{"compound": "TiRu2Ge", "space_group": "Fm-3m", "system": "(110) surface, 4.3 Å film", "method": "PBEsol", "workfunction [eV]": 4.47}
{"compound": "Au2PdSn (100) surface", "space_group": "I-4m2", "system": "8.2 Å film", "method": "r2SCAN", "workfunction [eV]": 4.71}
{"compound": "MgNiSi (100) surface", "space_group": "P4/nmm", "system": "7.7 Å film", "method": "HSE06", "workfunction [eV]": 4.38}
{"compound": "Mg6Pt5Ag", "system": "film, in (001) orientation,, about 14 Å thick ({101} on the underlying tetragonal axes)", "method": "HSE06", "workfunction [eV]": 4.22}
{"compound": "D022 MoNi3 (100) surface", "system": "7.1 Å film", "method": "HISS", "workfunction [eV]": 4.85}
{"compound": "La2CuAl6Si4", "space_group": "R-3m", "system": "(10-11) surface, 7.2 Å film", "method": "WC", "workfunction [eV]": 3.30}
{"compound": "Cu2SiS3", "system": "(010) film, about 11 Å thick (on the ordered crystal's own axes), with Te for the outermost S", "method": "PBEsol", "workfunction [eV]": 3.72}
{"compound": "ZrTaRu", "system": "(110) film, about 11 Å thick, with Rh for the outermost Ru", "method": "HSE12s", "workfunction [eV]": 4.15}
{"compound": "YScPd2", "space_group": "P4/mmm", "system": "(110) surface, 9.5 Å film", "method": "MS-PBEl", "workfunction [eV]": 3.13}
{"compound": "BSi2As (110) surface", "space_group": "I-42d", "system": "7.2 Å film", "method": "PBEsol+D3(BJ)", "workfunction [eV]": 4.53}
{"compound": "Hf4TiC5", "space_group": "I4/m", "system": "(100) surface, 10.8 Å film", "method": "PBEsol", "workfunction [eV]": 3.82}
{"compound": "ZrSnSe4", "space_group": "C2/m", "system": "2D sheet, 1 layer", "method": "rev-vdW-DF2", "workfunction [eV]": 6.05}